Computed values

1. ThPtS2 (P3m1): HSE06, on rev-vdW-DF2's cells HSE06 Eg(ε∥ = +1%) − Eg(ε∥ = 0) -33.1 meV
2. Ga2Te5 (I4/m): HSE06, on r2SCAN+rVV10's cells HSE06 Eg(ε∥ = +1%) − Eg(ε∥ = 0) 64.4 meV
3. ThPdTe2 (P3m1): HSE06, on rev-vdW-DF2's cells HSE06 Eg(ε∥ = +1%) − Eg(ε∥ = 0) 9.4 meV